compound & case & method & remark & result \\
\hline
N at the (10-12)[1-210] symmetric tilt grain boundary in hcp Ru & one solute atom per 0.69 nm² & DFT (PBEsol) & only its sign in r2SCAN was checked against measurements & Rice-Wang change in the work of separation per solute atom (negative if embrittling) (solute left where the cleavage finds it) -1.27 eV \\
gaseous Mo(SiMe3)F5 & name: pentafluoro(trimethylsilyl)molybdenum & ωB97M-V//ωB97X-D3(BJ) & spin-contaminated; lacks the spin-orbit correction & Mo 4d share of the extra electron's orbital in the fragmented anion 74 %; Mo 5s share of the extra electron's orbital in the fragmented anion 18 %; F 2p share of the extra electron's orbital in the fragmented anion 6 %; root-mean-square radius of the extra electron's orbital in the fragmented anion 1.4 Å \\
Mo(110) bearing 5.4 terrace Cl per nm² & etch step *MoOCl2 + *Cl → MoOCl3(g) (the Mo is an adatom, and takes Cl from the terrace), lateral cell area of 1.12 nm² & RPBE//r2SCAN+rVV10 & not checked against measurements & reaction energy (to the adsorbed product in its lowest form found) -0.02 eV \\
the gas-phase dissociative ionization e⁻ + CoOI → CoI⁺ + O + 2 e⁻ & - & B2GP-PLYP-D3(BJ)//ωB97X-D3(BJ) & not checked against measurements & thermochemical threshold energy at 0 K 12.67 eV \\